With r2SCAN0, we obtain for orthorhombic Ru2Si3 a calculated least direct gap of 1.81 eV. Measurements on Ru2Si3 (Pbcn) find a band gap of 0.7 eV (orthorhombic, bulk sample, from intrinsic conduction, high-temperature resistivity).
With PBE0, we obtain for CsHoZnTe3 (Cmcm) (on the r2SCAN+rVV10 structure) (remark: 4f levels left out) a calculated least direct gap of 2.74 eV. As measured, CsHoZnTe3 (Cmcm) has a band gap of 2.12 eV (orthorhombic, approximate).